Crystal	System	Functional	Strain energy E_s [meV/atom]	σ_uniaxial (tensile > 0) [GPa]
B1 PbS	[001] axis strained uniaxially by -0.75%	PET-OMat-S (machine-learned potential)	0.604	-0.952